Computed values

DFT-r2SCAN predicts that CdAl2SeTe3 (space group No. 1) has a calculated band gap of 2.16 eV.

DFT-r2SCAN predicts that Rb3CdH5 (space group No. 140) has a conduction-band effective mass of 0.57 mₑ.

MACE-MPA-0 (machine-learned potential) predicts that K3Ta2AsO9 (space group No. 164) has a bulk modulus B of 166 GPa.

HISS gives HfZrTiTeS5 (space group No. 1) a calculated band gap of 1.33 eV.

vdW-DF3-opt1 predicts that YPdSi2 (space group No. 166) has an electronic density of states near the Fermi level (within about 0.2 eV) of 0.361 states/eV per atom and an average Fermi velocity of 6.075 10⁵ m/s.

SevenNet-0 (machine-learned potential) predicts that Sr2CaAu (space group No. 99) has a ΔEf of -0.40 eV/atom.

DFT-r2SCAN predicts that TiAuZnGa (space group No. 47) has an electronic density of states near the Fermi level (within about 0.2 eV) of 0.507 states/eV per atom, an average Fermi velocity of 4.899 10⁵ m/s, an unscreened plasma energy averaged over polarisation directions of 4.833 eV and an orientation-averaged ρλ product of 11.72 10⁻¹⁶ Ω m².

mTASK gives rock-salt BaTe (space group Fm-3m) (+1.5% biaxial strain in the (001) plane, other dimensions held) a calculated band gap of 3.53 eV.

DFT-HSE06 gives HfZrMn4 (space group No. 216) (remark: doubtful) a volume of 18.2 Å3/atom.

DFT-HSE06 gives LaCu2B2C (space group No. 139) (remark: doubtful: it includes the strain energy of another functional's geometry) a ΔEf of -0.22 eV/atom.

DFT-HSE06 predicts that BaPdZn2Si (space group I4mm) (+4.5% shear strain between [110] and [001]) (remark: without LO-TO splitting) has a highest optical phonon frequency at Γ of 270 cm⁻¹.

rVV10 gives Hf2TeSeS8 (space group No. 2) a hole conductivity effective mass (directional harmonic mean) of 0.290 mₑ, a shear modulus (VRH average) of 23.32 GPa, a polycrystalline Young's modulus (Hill) of 57.82 GPa, a maximum zone-centre vibrational frequency of the computational cell of 316.7 cm⁻¹ and a Poisson's ratio (Voigt–Reuss–Hill average) of 0.240.